- hydroxylated α-cristobalite SiO2(101) (4.9 single silanols/nm²), reaction O-H* + HfCp(NMe2)3 → O-Hf(NMe2)3* + CpH (with further changes of bonds; HfCp(NMe2)3 = (cyclopentadienyl)tris(dimethylamido)hafnium), 1.63 nm² cell: r2SCAN+rVV10 (remark: not checked against measurements; other bonds change too) E(separated products) − E(separated reactants) -2.06 eV
- TiN(111) with a full monolayer of O at the next-layer N lattice sites and 1/3 ML H bonded to O, reaction Ru(C6H6)(chd) → Ru(C6H6)* + chd (Ru(C6H6)(chd) = (benzene)(1,3-cyclohexadiene)ruthenium), 0.93 nm² cell, gas at 10 Pa: transition-state theory on rev-vdW-DF2//r2SCAN+rVV10 (remark: this method missed its lab check on sticking probabilities; crowded by its periodic images; its electronic state is in doubt; with estimated vibrations) base-10 logarithm of the unimolecular rate constant from the adsorbed state in s⁻¹ at 250 °C -13.0
- amorphous Al2O3 with 7.2 OH per nm², WOCl4 adsorbed on a full inhibitor layer of aniline (bound by aniline + OH* → C6H6N* + H2O; 4.5 per nm²), less one molecule per cell,, 1.11 nm² cell: r2SCAN+rVV10 (remark: not checked against measurements; one patch of a glass that a learned potential made; the slab has a lower form) molecular adsorption energy, E(surface + molecule) − E(surface) − E(molecule) -0.75 eV
- amorphous HfO2 surface bearing 6.7 OH groups per nm², tetrakis(dimethylamido)hafnium adsorbed on a full inhibitor layer of (3-aminopropyl)triethoxysilane (bound by APTES + H* → SiC7H18NO2* + C2H6O; 1.7 per nm²), less one molecule per cell,, 1.19 nm² cell: transition-state theory on ωB97M-V//r2SCAN+rVV10 (remark: not checked against measurements; one patch of a glass that a learned potential made; the reference layer relaxed to a lower form; with estimated vibrations) molecular desorption activation energy from the local Arrhenius slope at 250 °C 1.55 eV, 150 °C rate constant for desorption as the intact molecule, as log10(k/s⁻¹) 3.8, 250 °C rate constant for desorption as the intact molecule, as log10(k/s⁻¹) 7.4, 350 °C rate constant for desorption as the intact molecule, as log10(k/s⁻¹) 9.7
- amorphous MoO3 with 4.1 OH/nm² (model of the native oxide on Mo), reaction MoCl5 → MoCl4* + Cl* at a full inhibitor layer of bis(dimethylamino)dimethylsilane (bound by SiMe2(NMe2)2 + H* → SiC4H12N* + C2H7N; 2.0 per nm²), less one molecule per cell,, 1.46 nm² cell, gas at 10 Pa: transition-state theory on HSE06-D3(BJ)//r2SCAN+rVV10 (remark: not checked against measurements; a surface atom is drawn up, over an unknown barrier; its electronic state is in doubt; one patch of a glass that a learned potential made; the product can fall back, so it assumes a further step that takes 1 s; the reference layer relaxed to a lower form; the top may be a constrained point on the way into the layer; with estimated vibrations) log10(r_net / s⁻¹) per site at 250 °C, competing reactions neglected -5.3, log10(r_net / s⁻¹) per site at 400 °C, competing reactions neglected -6.9, log10(r_net / s⁻¹) per site at 550 °C, competing reactions neglected -8.1
- clean ruthenium (0001) surface, reaction Ru(EtCp)2 → C14H17Ru* + H* (by C-H scission; Ru(EtCp)2 = bis(ethylcyclopentadienyl)ruthenium) at a full inhibitor layer of 1-hexene (bound by BuCHCH2 → C6H11* + ½ H2; 4.4 per nm²), 1.57 nm² cell: optB88-vdW//r2SCAN+rVV10 (remark: not checked against measurements) ETS relative to the separated reactants 1.36 eV, activation barrier from the adsorbed state 2.41 eV, ETS(inhibited) − ETS(uninhibited), each at its best site 3.04 eV, ΔEr for forming the adsorbed products from the non-interacting reactants 0.77 eV
- clean molybdenum (110) surface, reaction MoF6 → MoF6* (between the inhibitors) at a full inhibitor layer of trimethoxy(propyl)silane (bound by Si(nPr)(OMe)3 → SiC5H13O2* + CH2O* + ½ H2; 2.0 per nm²), 1.54 nm² cell: optB88-vdW//r2SCAN+rVV10 (remark: not checked against measurements; the top may be a constrained point on the way into the layer) ETS relative to the separated reactants -1.73 eV
- clean copper (111) surface, reaction Hf(OiPr)4 → C12H27HfO4* + H* (by C-H scission; Hf(OiPr)4 = tetraisopropoxohafnium), 1.48 nm² cell, gas at 10 Pa: transition-state theory on rev-vdW-DF2//r2SCAN+rVV10 (remark: this method missed its lab check on sticking probabilities) Arrhenius Ea of the reaction from the adsorbed state at 250 °C 0.84 eV, base-10 logarithm of the unimolecular rate constant from the adsorbed state in s⁻¹ at 250 °C 4.3, log10(k_rev/s⁻¹) at 250 °C 9.9, log10 of the reaction probability per impingement at T = 250 °C -2.4
- bare W(110), tris(cyclopentadienyl)lanthanum adsorbed on a full inhibitor layer of (dimethylamino)trimethylsilane (bound by SiMe3(NMe2) → SiC5H14N* + ½ H2; 2.0 per nm²), less one molecule per cell,, 1.48 nm² cell, gas at 10 Pa: transition-state theory on r2SCAN+rVV10 (remark: not checked against measurements; with estimated vibrations) log10(θ) at adsorption-desorption equilibrium for the intact molecule, 250 °C, reactions ignored 0.0
- native-oxide model for ruthenium consisting of a disordered RuO2 layer on Ru(0001) with 3.8 OH per square nanometre, HfCl4 adsorbed on a full inhibitor layer of pyridine (bound by pyridine → pyridine*; 1.9 per nm²), 1.57 nm² cell: transition-state theory on r2SCAN+rVV10 (remark: not checked against measurements; one patch of a glass that a learned potential made; the reference layer relaxed to a lower form; with estimated vibrations) molecular desorption activation energy from the local Arrhenius slope at 250 °C 2.86 eV, log10 of the attempt frequency for molecular desorption in s⁻¹ at 250 °C 18.7, 150 °C rate constant for desorption as the intact molecule, as log10(k/s⁻¹) -15.4, 250 °C rate constant for desorption as the intact molecule, as log10(k/s⁻¹) -8.8, 350 °C rate constant for desorption as the intact molecule, as log10(k/s⁻¹) -4.4
- p(2×2) asymmetric-dimer structure of clean Si0.5Ge0.5(100), reaction Si3H8 → SiH(SiH3)2* + H*, 1.22 nm² cell, gas at 10 Pa: transition-state theory on HSE06-D3(BJ)//r2SCAN+rVV10 (remark: r2SCAN+rVV10 missed its lab check on sticking probabilities; a lower path may exist; one random arrangement of the alloy) Arrhenius Ea of the reaction from the adsorbed state at 250 °C 0.26 eV, base-10 logarithm of the unimolecular rate constant from the adsorbed state in s⁻¹ at 250 °C 9.1, log10(k_rev/s⁻¹) at 250 °C -6.6, log10 of the reaction probability per impingement at T = 250 °C 0.0
- clean C54-TiSi2(001) surface, reaction Hf(NMe2)4 → C8H23HfN4* + H* (by C-H scission; Hf(NMe2)4 = tetrakis(dimethylamido)hafnium) at a full inhibitor layer of trimethoxy(propyl)silane (bound by Si(nPr)(OMe)3 → SiC5H13O2* + CH3O*; 1.3 per nm²), 1.57 nm² cell, gas at 10 Pa: transition-state theory on rev-vdW-DF2//r2SCAN+rVV10 (remark: not checked against measurements; an unconfirmed saddle; the slab has a lower form; with estimated vibrations) Arrhenius Ea of the reaction from the adsorbed state at 250 °C 0.78 eV, base-10 logarithm of the unimolecular rate constant from the adsorbed state in s⁻¹ at 250 °C 0.5, log10(k_rev/s⁻¹) at 250 °C 12.5, log10 of the reaction probability per impingement at T = 250 °C -13.3
- 2×1 reconstruction of Ge(100) saturated with one H per dimer atom, compared against amorphous SiO2 carrying 4.1 OH per nm², initial uptake of SiCl4 with no inhibitor, precursor at 10 Pa: transition-state theory on optB88-vdW//r2SCAN+rVV10 (no better than guessing on published processes) (remark: r2SCAN+rVV10 missed its lab check on sticking probabilities; first steps on ideal surfaces, not a film's selectivity; one patch of a glass that a learned potential made; the limits are for a further step that takes 1 s or no time; the reference surface relaxed to a lower form; the slab has a lower form; this approach missed its lab check on selectivity) decadic logarithm of the rate of uptake on H-terminated Ge normalised to that on SiO2 (lower bound, 400 °C) -4.1, decadic logarithm of the rate of uptake on H-terminated Ge normalised to that on SiO2 (lower bound, 500 °C) -3.5, decadic logarithm of the rate of uptake on H-terminated Ge normalised to that on SiO2 (lower bound, 600 °C) -2.9, high end of the range of log10(rate of uptake on Ge with H termination / rate on SiO2) at 400 °C -2.4, high end of the range of log10(rate of uptake on Ge with H termination / rate on SiO2) at 500 °C -2.0, high end of the range of log10(rate of uptake on Ge with H termination / rate on SiO2) at 600 °C -1.6
- amorphous WO3 with 4.1 OH per nm² (a model of tungsten's native oxide), carrying the product of Ru(PhEt)(Et-chd) → Ru(PhEt)* + Et-chd, reaction Ru(PhEt)* + H2 → RuH(PhEt·H)*, 1.46 nm² cell: rev-vdW-DF2//r2SCAN+rVV10 (remark: not checked against measurements; its electronic state is in doubt; one patch of a glass that a learned potential made; the precursor's own reaction is doubtful) ΔEr for forming the adsorbed products from the non-interacting reactants 0.10 eV
- β-Si3N4(0001) with 6.0 OH/nm² and 6.0 NH/nm², reaction O-[C4H12NSi]* + MoCl5 → O-MoCl4* + [C4H12NSi]Cl at a full inhibitor layer of bis(dimethylamino)dimethylsilane (bound by SiMe2(NMe2)2 + H* → SiC4H12N* + C2H7N; 2.0 per nm²), 1.50 nm² cell: optB88-vdW//r2SCAN+rVV10 (remark: not checked against measurements; the slab has a lower form) ΔEr for forming the adsorbed products from the non-interacting reactants 0.12 eV
- Ge(100)-(2×1) with H-Ge-Ge-H surface dimers (one H per dimer atom), reaction Ge-H* + SiHCl3 → Ge-Cl* + SiH2Cl2, 1.28 nm² cell, gas at 10 Pa: transition-state theory on r2SCAN+rVV10 (remark: this method missed its lab check on sticking probabilities) Arrhenius Ea of the reaction from the adsorbed state at 250 °C 1.40 eV, log10 of the pre-exponential factor for the reaction from the adsorbed state in s⁻¹ at 250 °C 12.5, base-10 logarithm of the unimolecular rate constant from the adsorbed state in s⁻¹ at 250 °C -1.0, log10(k_rev/s⁻¹) at 250 °C 0.7, log10 of the reaction probability per impingement at T = 250 °C -15.1